Calculated properties

When the (001) surface of Sc2HfTiIr4 (Pm) is calculated with PET-MAD, on structures that it relaxed and DFT didn't (remark: on the first side of (001), C next to Hf, Ir and Sc, O to Ir and Sc), the energy of CO's fragments side by side by a learned potential, which relaxed the structures is -2.24 eV.